Formula & Symmetry & Case & Theory & Remark & Result \\
\hline
Ti3Cu4Al2 & P-3m1 & gallium replacing aluminum (Ga(Al)), 1 out of 8 & BEEF-vdW & doubtful: it includes the strain energy of another functional's geometry & ΔE_sub 0.22 eV \\
NbV2 & P63/mmc & (10-10) surface, t_film = 13.1 Å & WC & - & electron work function 3.63 eV \\
ZrCuAl & P-62m & (10-10) surface, 11.3 Å film & DFT (r2SCAN) & - & electron work function 3.54 eV \\
Ti4TaAl5 & P4/mmm & gallium replacing aluminum (Ga(Al)) (site 2 of 3), 1 out of 20 & r²SCAN-L & - & electronic density of states near the Fermi level (within about 0.4 eV) 0.776 states/eV per atom \\
ZrTaSe2Te2 & P-3m1 & neutral tantalum-on-tellurium antisite defect (Ta(Te)), vs. pure elements, 24 atoms/cell & optB88-vdW & doubtful: it includes the strain energy of another functional's geometry & E_f 2.62 eV \\
MgZn2WN4 & I-42m & (100) surface, t_film = 4.7 Å & DFT (PBEsol) & - & theoretical minimum direct band gap 0.231 eV \\
La3RhIn3Sn2 & P-62m & (10-10) surface, t_film = 13.3 Å & DFT (PBEsol) & - & surface energy γ 0.88 J m⁻² \\
La2Cu2GeSn & P-6m2 & (11-20) surface, t_film = 8.8 Å & DFT (LDA) & doubtful: it includes the strain energy of another functional's geometry & surface energy γ 1.32 J m⁻² \\